DFT-HSE06 run on PtPdAgGa (space group P4mm), lattice fixed to that of PtPdAgAl finished: calculated energy band gap = 0.0 eV
DD-RSH-CAM+SOC run on Cs2WO2S2 (space group C2/c) finished: calculated energy band gap = 5.1 eV
DFT (LDA) run on Sr2ScTaO6 (space group P4/mmm) finished: calculated energy band gap = 2.7 eV
DFT-HSE06 run on MgCdHf2O6 (space group Amm2) finished: calculated energy band gap = 4.9 eV